transition-state theory on HSE06-D3(BJ)//r²SCAN+rVV10 gives the reaction O-Co(C5H5)* + iPrOH → O-Co(OiPr)* + CpH (co-reactant's ligand exchange; following O-H* + CoCp2 → O-Co(C5H5)* + CpH; the grafted Co is bonded to one O and one OH of the surface) on α-cristobalite SiO2(101) surface with a single-silanol density of 4.9 nm⁻² (1.63 nm² supercell) (remark: r2SCAN+rVV10 missed its lab check on barriers; a second program differs on some of this step's energies; the products lie above the transition state; the reference surface isn't in its lowest form; the reference surface relaxed to a lower form) a log10(k/s⁻¹) from the adsorbed state at 100 °C of -1.0, a log10(k/s⁻¹) from the adsorbed state at 200 °C of 1.7, a log10(k/s⁻¹) from the adsorbed state at 300 °C of 3.5 and a log10(k/s⁻¹) from the adsorbed state at 400 °C of 4.8. transition-state theory on rev-vdW-DF2//r²SCAN+rVV10 gives the ligand transfer F* + HCl → Cl* + HF, which hands Cl to a top In atom (originally bonded to 3 O and 3 F) on fluorinated bixbyite In2O3(111), with 3.4 F per nm² (1.78 nm² cell) (remark: r2SCAN+rVV10 missed its lab check on barriers; a barrierless path may exist; the reagent may bind far more strongly at the surface's O) a log10(k/s⁻¹) from the adsorbed state at 150 °C of 7.2. transition-state theory on HSE06-D3(BJ)//r²SCAN+rVV10 gives the reaction Ga(C2H5)3(g) → Ga(C2H5)2* + C2H5* (dissociative adsorption) at two atoms of one trimer (bare As and bare As) on bare (111)B face of GaAs reconstructed with 2×2 periodicity (1.66 nm² supercell) (remark: r2SCAN+rVV10 missed its lab check on barriers) a log10(k/s⁻¹) from the adsorbed state at 400 °C of 1.7, a log10(k/s⁻¹) from the adsorbed state at 550 °C of 3.7 and a log10(k/s⁻¹) from the adsorbed state at 700 °C of 5.0. transition-state theory on HSE06-D3(BJ)//r²SCAN+rVV10 with a CCSD(T) cluster correction gives the reaction NH2* → NH* + H* (decomposition of an adsorbed fragment; the group's H moves to a surface C atom that is bonded to its site) at two bonded surface atoms (C-NH2 and bare C) on otherwise hydrogen-covered diamond (110) surface (cell area 1.07 nm²) (remark: r2SCAN+rVV10 missed its lab check on barriers) a common logarithm of the barrier-crossing rate coefficient in s⁻¹ at 700 °C of 4.4, a common logarithm of the barrier-crossing rate coefficient in s⁻¹ at 900 °C of 5.9 and a common logarithm of the barrier-crossing rate coefficient in s⁻¹ at 1100 °C of 6.9. transition-state theory on RPBE//r²SCAN+rVV10 gives the reaction O-Si(SiCl3)Cl2* + H2O → O-Si(SiCl3)Cl(OH)* + HCl (co-reactant's ligand exchange; following O-H* + Si2Cl6 → O-Si(SiCl3)Cl2* + HCl; the grafted Si is bonded to one O and two OH of the surface; SiCl3 = trichlorosilyl) on hydroxylated α-phase Al2O3(0001) at 15.3 bridging OH per nm² (cell area 1.37 nm²) (remark: r2SCAN+rVV10 missed its lab check on barriers; the saddle may be that of another motion) a log10(k/s⁻¹) from the adsorbed state at 300 °C of 9.0 and a log10(k/s⁻¹) from the adsorbed state at 400 °C of 9.5. transition-state theory on HSE06-D3(BJ)//r²SCAN+rVV10 predicts that the reaction SnCl2(g) → SnCl2* (addition to dangling bonds; the Sn atom bridges the two sites) at the two atoms of one dimer (bare Ge and bare Ge) on otherwise H-passivated Ge(001)-2×1 surface (2.56 nm² supercell) (remark: r2SCAN+rVV10 missed its lab check on barriers; a barrierless path may exist; a lower path may exist) has a log10(k/s⁻¹) from the adsorbed state at 300 °C of 4.2, a log10(k/s⁻¹) from the adsorbed state at 400 °C of 5.6 and a log10(k/s⁻¹) from the adsorbed state at 500 °C of 6.5. transition-state theory on r²SCAN+rVV10 predicts that the etch step (*Si)2(*SiF)SnF + HF(g) → (*Si)2SnF2 + *SiHF (HF breaking the Sn-Si dimer bond; Sn in place of the reacting Si atom) on Si(100)-(2×1), with one F on each dimer atom (1.18 nm² cell) (remark: this method missed its lab check on barriers) has a log10(k/s⁻¹) for barrier crossing from the adsorbed state at 25 °C of -9.7, a log10(k/s⁻¹) for barrier crossing from the adsorbed state at 250 °C of 0.1 and a log10(k/s⁻¹) for barrier crossing from the adsorbed state at 600 °C of 5.3. transition-state theory on r²SCAN+rVV10 predicts that the reaction N-H* + N-Ta(NMe2)4* → (N)2Ta(NMe2)3* + HNMe2 (later ligand exchange; following N-H* + Ta(NMe2)5 → N-Ta(NMe2)4* + HNMe2; the grafted Ta is bonded to one NH of the surface) on β-Si3N4(0001) with 6.0 NH2 and 6.0 NH per nm² (1.50 nm² cell) (remark: this method missed its lab check on barriers; may be largely strain) has a common logarithm of the barrier-crossing rate coefficient in s⁻¹ at 100 °C of -5.3, a common logarithm of the barrier-crossing rate coefficient in s⁻¹ at 200 °C of -1.5, a common logarithm of the barrier-crossing rate coefficient in s⁻¹ at 300 °C of 1.0 and a common logarithm of the barrier-crossing rate coefficient in s⁻¹ at 400 °C of 2.8.